When LiGd2Ru [Fm-3m, No. 225] is calculated with r2SCAN meta-GGA, the interband ε2 (0.5 eV) is 42, the interband ε2 (0.75 eV) is 34, the interband ε2 (1 eV) is 30, the interband ε2 (1.25 eV) is 20, the interband ε2 (1.5 eV) is 15 and the interband ε2 (2 eV) is 16.
We ran r2SCAN meta-GGA on Fr3KCd2F9 [P-3m1, No. 164] and found that its states at Fermi level with spin-orbit coupling is 0.28 per eV per atom.
When Ti5Sn [Cmmm, No. 65] is calculated with r2SCAN meta-GGA, the volume is 17.9 Å³/atom.
When Zr3Cu3O [Fd-3m, No. 227] is calculated with r2SCAN meta-GGA, the unscreened plasma energy of free electrons is 2.36 eV, the lowest plasmon is 14.97 eV, the plasmonic quality −ε1/ε2 at 633 nm is 0.27, the sunlight absorbed by an opaque piece is 40 %, the daylight through a 10 nm film is 30 % and the mean interband ε2 from 800 to 2500 nm is 48.
When Ti2MoFe [P4/mmm, No. 123] is calculated with r2SCAN meta-GGA, the states at the Fermi level is 1.06 per eV per atom.
We ran r2SCAN+U+rVV10 on RbTlCoI4 [P21/m, No. 11] and found that its net magnetic moment is 0.00 μB/atom.
When Sn-119 Mossbauer data on Sc6Ni2Sn [Immm, No. 71] is calculated with r2SCAN meta-GGA, the mean isomer shift against CaSnO3 or SnO2 is 1.73 mm/s.
We ran r2SCAN+rVV10 on Ca3N [P63/mcm, No. 193] and found that its unscreened plasma energy of free electrons is 3.34 eV, its least unscreened plasma energy over polarisations is 2.79 eV, its lowest plasmon is 2.12 eV, its width of clear window above plasmon is 0.11 eV, its plasmonic quality −ε1/ε2 at 633 nm is 1.8 and its sunlight absorbed by an opaque piece is 46 %.
We ran r2SCAN meta-GGA on Sc2Rh5CuB2 [P4/mbm] and found that its quadrupole coupling size (Cu) is 5.26 MHz, its highest NQR line (Cu) is 2.63 MHz, its field gradient Vzz (B) is 0.35 ×10²¹ V/m², its field gradient's asymmetry (B) is 0.31, its quadrupole coupling size (B) is 0.345 MHz and its highest NQR line (B) is 0.175 MHz.
We ran r2SCAN meta-GGA on 2H-CuGaO2 and found that its electrons per atom (filled shells, O 2p) is 5.0 and its band centre from the valence band top (filled shells, O 2p) is -4.89 eV.
When Ba2Ga3Bi2 [C2/m, No. 12] is calculated with r2SCAN+rVV10, the states at the Fermi level is 0.32 per eV per atom.
We ran r2SCAN+rVV10 on AsClF2 [Ama2, No. 40] and found that its electron mass (along c) is 0.78 m_e, its electron mass (along b) is 1.0 m_e and its electron mass (along a) is 1.1 m_e.
We ran r2SCAN+U+rVV10 on Fr2LiMoI6 [Fm-3m] and found that its largest spin moment within a sphere is 2.55 μB.
We ran r2SCAN+rVV10 shifted to the HSE06 gap on BaYAuSeS2 [Cmcm] and found that its computed onset above band gap is 0.18 eV, its onset of direct absorption at 10 per μm is 3.42 eV, its direct absorption at 589 nm is 0.00 per μm and its efficiency of an ideal solar cell 0.5 μm thick by direct absorption is 11.5 %.
We ran r2SCAN meta-GGA on IrTaO4 [I41md, No. 109] and found that its bulk over shear modulus is 3.03, its longitudinal sound speed is 5.98 km/s, its transverse sound speed is 2.87 km/s, its mean sound speed is 3.22 km/s, its Debye temperature is 427 K and its minimum lattice thermal conductivity is 1.3 W/(m K).
We ran r2SCAN+rVV10 on Cs3RbAu2P2 [Pm, No. 6] and found that its hole mass (at 4° from [10−1]) is 0.90 m_e, its hole mass (along b) is 1.2 m_e and its hole mass (at 2° from [101]) is 3.3 m_e.